Cs₃RbH₄ in #221; PBEsol; density: 3.408 g/cm³; mean distance to the nearest neighbour: 3.098 Å; lattice constant a: 6.196 Å; mean distance from Cs to its 6 nearest neighbours: 3.098 Å; mean distance from Rb to its 6 nearest neighbours: 3.098 Å
CoNiIrSi₆ in #44; r2SCAN; density: 6.541 g/cm³; mean distance to the nearest neighbour: 2.319 Å; lattice constant a: 3.824 Å; lattice constant b: 5.525 Å; lattice constant c: 11.50 Å; mean distance from Ni to its 8 nearest neighbours: 2.340 Å
WTiC2 in P-6m2; r2SCAN; density: 8.868 g/cm³; mean distance to the nearest neighbour: 2.083 Å; mean distance from Ti to its 4 nearest neighbours: 2.093 Å
Ag₃LiCd₂ in #164; PBEsol; density: 8.861 g/cm³; mean distance to the nearest neighbour: 2.785 Å; lattice constant a: 4.616 Å; lattice constant c: 5.641 Å; mean distance from Cd to its 8 nearest neighbours: 2.831 Å; mean distance from Li to its 8 nearest neighbours: 2.813 Å
Mg₃ZnCd₂Te₆ in #8; PBEsol; density: 4.780 g/cm³; mean distance to the nearest neighbour: 2.723 Å; lattice constant a: 7.830 Å; lattice constant b: 13.57 Å; lattice constant c: 7.826 Å; β of the conventional cell: 109.4 °
Fe3NiAs2 in Pmn21; PBEsol; density: 8.748 g/cm³; mean distance to the nearest neighbour: 2.283 Å; lattice constant a: 3.660 Å; lattice constant b: 5.729 Å; lattice constant c: 6.809 Å; mean distance from As to its 9 nearest neighbours: 2.408 Å
FeCo₇ in #187; PBEsol; density: 9.288 g/cm³; mean distance to the nearest neighbour: 2.451 Å; lattice constant a: 4.913 Å; lattice constant c: 4.005 Å; mean distance from Co to its 12 nearest neighbours: 2.455 Å; mean distance from Fe to its 12 nearest neighbours: 2.457 Å
TeS₂ in #5; PBE+D3(BJ); density: 4.306 g/cm³; mean distance to the nearest neighbour: 2.238 Å; lattice constant b: 3.969 Å; lattice constant c: 4.982 Å; β of the conventional cell: 90.89 °; mean distance from S to its 2 nearest neighbours: 2.310 Å